{"formula": "RhCoZnGa", "sg": "F-43m", "case": "In substituting for Ga, 1 in 8", "xc": "r²SCAN", "a-axis length [Å]": 5.877, "doped-site bond distance d_avg, averaged over the 8 nearest neighbours [Å]": 2.617, "relative change in volume per atom [%]": 1.644}
{"formula": "(100) Sc5CO5 surface", "sg": "C2/m", "case": "4.7-Å-thick slab", "xc": "HSE06", "workfunction [eV]": 2.12}
{"formula": "ZnInGeAs3", "sg": "Cm", "case": "Bi substituting for Zn, 1 in 6", "xc": "r²SCAN", "substitution energy E_sub [eV]": 2.28}
{"formula": "LaAuBi", "sg": "P6_3/mmc", "case": "Pd-on-Au substitution, 1 of 12 replaced", "xc": "PET-OMAD-S+D3(BJ) (machine-learned potential)", "substitution energy E_sub [eV]": -0.47}
{"formula": "Ca4YSe5", "sg": "I4/mmm", "case": "neutral missing Ca atom (site 2 of 2), 30-atom supercell", "xc": "r²SCAN", "average nearest-neighbor outward relaxation at the defect site [Å]": 0.051, "largest atomic shift in the host crystal [Å]": 0.138}
{"formula": "CdPSe2S", "sg": "C2/m", "xc": "LDA", "remark": "doubtful", "directionally averaged hole effective mass (harmonic mean) [m_e]": 0.682}
{"formula": "(100) Cs2SnBr4I2 surface", "sg": "I4/mmm", "case": "7.9-Å-thick slab", "xc": "PET-OMat-S+D3(BJ) (machine-learned potential)", "γ_surf [J m-2]": 0.15}
{"formula": "(10-11) Co2AgSn4 surface", "sg": "R-3m", "case": "10.7-Å-thick slab", "xc": "LDA", "remark": "doubtful: it includes the strain energy of another functional's geometry", "γ_surf [J m-2]": 1.12}
{"formula": "CaC2-type YC2", "case": "Hf-on-Y substitution, 1 of 8 replaced", "xc": "HSE06", "average DOS within approximately ±0.4 eV of the Fermi level [states/eV per atom]": 0.216}
{"formula": "Ba2SiSe2S2", "sg": "P2_1/m", "xc": "HSE06", "calculated band gap [eV]": 3.50}
{"formula": "spinel Ni2GeO4", "case": "Cr-on-Ge substitution, 1 of 4 replaced", "xc": "PBEsol+U", "total spin magnetic moment of the cell [μ_B]": 18, "maximum site-projected spin moment [μ_B]": 2.258}
{"formula": "(110) Ti2Ni2AlBi surface", "sg": "I-42d", "case": "10.3-Å-thick slab", "xc": "PBEsol", "nearest-neighbor distance averaged over all atoms [Å]": 2.413, "slab thickness between the outermost nuclei [Å]": 8.984, "minimum interatomic distance [Å]": 2.339}
{"formula": "(110) Ti4FeRh surface", "sg": "P4/mmm", "case": "4.2-Å-thick slab", "xc": "HSE06", "remark": "doubtful", "average DOS within approximately ±0.2 eV of the Fermi level [states/eV per atom]": 0.711}
{"formula": "(110) TaNbMoMn surface", "sg": "F-43m", "case": "6.6-Å-thick slab", "xc": "PBEsol", "workfunction [eV]": 4.73}
{"formula": "AuPO4", "sg": "C2/c", "case": "Ge substituting for Au, 1 in 6", "xc": "r²SCAN+rVV10", "total spin magnetic moment of the cell [μ_B]": 1, "maximum site-projected spin moment [μ_B]": 0.581}
{"formula": "MgCd2ZnS4", "sg": "R3m", "case": "neutral Zn-on-Mg antisite defect, 32 atoms per supercell, pure elements as reference", "xc": "PET-OMat-S (machine-learned potential)", "formation enthalpy [eV]": 1.29}